Simulation summary

With PET-OMAD-S (machine-learned potential), we obtain for SnCSi6 (Cm) (remark: doubtful: the cell and its end members may not have kept one structure) a ΔE_mix vs. Cm SnSi3 and Cm CSi3 of 143.1 meV/atom.